Calculated properties

Within HSE06 on r²SCAN geometries, InAs in F-43m (in tension along [210], other stresses relaxed) (remark: the same calculation in r2SCAN missed its lab check; a rough estimate, from a coarse k-mesh) is found to have an ideal tensile strength (estimated at r2SCAN's peak strain) of 10.9 GPa.